With r2SCAN+rVV10, we obtain for a phosphorus dopant on a sulfur site (P(S)) in Ge4SeS3 in #2 (ordered-alloy cell, site 2i, Ge coordination number 3, mean interatomic distance to these Ge atoms 2.44 Å) a Bader charge of the P atom (defect charge 0) of -0.74 e and a Bader charge of the P atom (defect charge -1) of -0.81 e.
With r2SCAN+rVV10, we obtain for a phosphorus dopant on a selenium site (P(Se)) in Ge4Se3S in #2 (ordered-alloy cell, site 2i, Ge coordination number 3, mean interatomic distance to these Ge atoms 2.56 Å) a Bader charge of the P atom (defect charge -1) of -0.81 e.